DFT results

| compound | space group | system | functional | result |
|---|---|---|---|---|
| GeZn3Zr2 | Pmm2, orthorhombic | - | r2SCAN+SOC | density of states within about 0.2 eV of the Fermi level 0.403 states/eV per atom |
| Co2FePd5 | I4/mmm | - | PBEsol | density of states within about 0.2 eV of the Fermi level 0.975 states/eV per atom; spin polarisation near the Fermi level -72.08 %; largest spin moment on one atom 3.263 μB |
| Ag2GeHgS2Te2 | Fmm2, orthorhombic | - | r2SCAN | density of states within about 0.2 eV of the Fermi level 0.045 states/eV per atom |
| Au2GeHgTe4 | I-42m, tetragonal | +1% strain applied along the [100] axis | r2SCAN | density of states within about 0.2 eV of the Fermi level 0.107 states/eV per atom; energy relative to the unstrained cell 0.267 meV/atom; uniaxial stress, positive in tension 0.267 GPa |
| Co2CuSi2 | P4/mbm | - | HSE06 | density of states within about 0.2 eV of the Fermi level 0.208 states/eV per atom |
| alpha-P2W | - | -1.5% (100) biaxial strain | r2SCAN | density of states within about 0.2 eV of the Fermi level 0.266 states/eV per atom; energy relative to the unstrained cell 8.732 meV/atom; mean in-plane stress, positive in tension -6.450 GPa |
| Ir2Ni | P-3m1, trigonal | - | PBEsol+SOC | density of states within about 0.2 eV of the Fermi level 1.340 states/eV per atom |
| Ga3HfZn3 | R-3m, rhombohedral | keeping the VZn3Ga3 lattice | PBEsol | density of states within about 0.2 eV of the Fermi level 0.273 states/eV per atom |
| half-Heusler CuMgSb | F-43m, cubic | - | rSCAN | density of states within about 0.2 eV of the Fermi level 0.110 states/eV per atom |
| NW | P-62m, hexagonal | keeping the TaN lattice | r2SCAN | density of states within about 0.2 eV of the Fermi level 0.908 states/eV per atom; Drude plasma energy (mean over directions) 4.895 eV; Drude plasma energy (in the basal plane) 4.906 eV; Drude plasma energy (along c) 4.874 eV; resistivity times mean free path, ρλ (mean over directions) 8.253 10⁻¹⁶ Ω m²; resistivity times mean free path, ρλ (in the basal plane) 9.339 10⁻¹⁶ Ω m² |
| Al2Ta | Cmcm, orthorhombic | - | TM | density of states within about 0.2 eV of the Fermi level 0.328 states/eV per atom |
| AuGaY | P63/mmc, hexagonal | - | PBEsol | density of states within about 0.2 eV of the Fermi level 0.452 states/eV per atom; shear modulus (Hill average) 53.63 GPa; Young's modulus (Hill average) 136.2 GPa; Poisson's ratio (Hill average) 0.270; longitudinal speed of sound in a polycrystal 4.174 km/s; transverse speed of sound in a polycrystal 2.343 km/s |
| Ge3LaPt | I4mm, tetragonal | - | HSE06 | density of states within about 0.2 eV of the Fermi level 0.201 states/eV per atom |
| In2Rh | Fm-3m, cubic | - | HSE06 | density of states within about 0.2 eV of the Fermi level 0.408 states/eV per atom; mean Fermi velocity 11.00 10⁵ m/s |
| As2Rh2Sr | I4/mmm, tetragonal | - | TPSS | density of states within about 0.2 eV of the Fermi level 0.597 states/eV per atom |
| CGeW2 | P63/mmc, hexagonal | - | optB88-vdW | density of states within about 0.2 eV of the Fermi level 0.525 states/eV per atom; shear modulus (Hill average) 68.86 GPa; Young's modulus (Hill average) 187.3 GPa; elastic constant C11 291.9 GPa; elastic constant C12 169.1 GPa; elastic constant C13 194.5 GPa |